Simulation summary

Bi$_2$CoLa$_5$ (space group Pbam, No. 55); r2SCAN+rVV10; elastic constant (C11): 56.1 GPa; elastic constant (C12): 34.9 GPa; elastic constant (C13): 29.5 GPa; elastic constant (C22): 97.0 GPa; elastic constant (C23): 40.8 GPa; elastic constant (C33): 80.7 GPa
GaCu$_2$BaGe (space group P4/nmm, No. 129); DFT-r2SCAN; interband ε2 (0.5 eV): 60; interband ε2 (0.75 eV): 42; interband ε2 (1 eV): 30; interband ε2 (1.25 eV): 25; interband ε2 (1.5 eV): 18; interband ε2 (2 eV): 10
Pa$_2$GdO$_6$ (space group Immm, No. 71), Gd-155 Mossbauer data; DFT-r2SCAN; isomer shift against a source in SmPd3 (Gd): 0.60 mm/s; quadrupole coupling (Gd): 0.52 mm/s; field gradient Vzz (Gd): 1.18 ×10²¹ V/m²; field gradient's asymmetry (Gd): 0.41
Hf$_2$YbH$_7$ (space group I4mm, No. 107); DFT-r2SCAN; reflectance (450 nm): 39 %; reflectance (550 nm): 42 %; reflectance (633 nm): 44 %; reflectance (650 nm): 45 %
CeLa$_3$Cs$_3$S$_8$ (space group R$\bar{3}$m, No. 166); r2SCAN+rVV10; electron density of states mass: 27 m_e; effective density of conduction states at 300 K: 3.6e+21 per cm³; distance to the next conduction band: 0.15 eV; hole mass: 1.6 m_e; hole density of states mass: 3.2 m_e; effective density of valence states at 300 K: 1.5e+20 per cm³
SnNa$_4$Cl$_6$ (space group Cmcm, No. 63); DFT-r2SCAN; electrons per atom (filled shells, Sn 5s): 2.0; band centre from the valence band top (filled shells, Sn 5s): -4.26 eV; electrons per atom (filled shells, Sn 5p): 1.2; electrons per atom (filled shells, Cl 3p): 5.7; band centre from the valence band top (filled shells, Cl 3p): -1.73 eV
MgWPt6 (space group Fm-3m); DFT-r2SCAN; absorption of a small sphere in water (400 to 700 nm): 9.0 μm²/μm³; absorption of a small sphere in water (700 to 1350 nm): 3.6 μm²/μm³
RbKS (space group Pnma); r2SCAN+rVV10; mean Bader charge (Rb): 0.77 e; mean Bader charge (K): 0.76 e; mean Bader charge (S): -1.53 e
GaAg$_2$Mg$_2$ (space group C2/m, No. 12); DFT-r2SCAN; plasma frequency: 5.80 eV; rms Fermi velocity: 8.96 ×10⁵ m/s; resistivity times mean free path: 14.2 ×10⁻¹⁶ Ω m²; lowest plasma frequency: 5.19 eV; highest plasma frequency: 6.11 eV; resistivity times mean free path along best axis: 12.1 ×10⁻¹⁶ Ω m²
GaAuAgMn (space group P$\bar{4}$m2, No. 115); DFT-r2SCAN; volume: 16.3 Å³/atom
Zn$_2$Ni$_3$Si (space group Cmmm, No. 65); DFT-r2SCAN; plasma frequency: 5.83 eV; rms Fermi velocity: 5.67 ×10⁵ m/s; resistivity times mean free path: 8.57 ×10⁻¹⁶ Ω m²; lowest plasma frequency: 5.45 eV; highest plasma frequency: 6.24 eV; resistivity times mean free path along best axis: 8.05 ×10⁻¹⁶ Ω m²
Al$_8$Ir$_2$W (space group Immm, No. 71); DFT-r2SCAN; states at the Fermi level per eV per atom of its element (W 5d): 0.28; states at the Fermi level per eV per atom of its element (Ir 5d): 0.14; states at the Fermi level per eV per atom of its element (Al 3p): 0.098
In$_2$NaCsI$_8$ (space group P$\bar{3}$, No. 147); r2SCAN+rVV10; formation energy: -0.98 eV/atom
C16H12BrFO2S (space group P-1); r2SCAN+rVV10; electron mass (at 9° from the normal to the ac plane): 2.7 m_e; electron mass (at 3° from a): 13 m_e
Fe$_2$NaI$_8$ (space group C2/m, No. 12); r2SCAN+U+rVV10; states at Fermi level with spin-orbit coupling: 0.37 per eV per atom
BiGaSe3 (space group Ama2); r2SCAN+rVV10; quadrupole coupling size (Ga): 23.7 MHz; highest NQR line (Ga): 12.0 MHz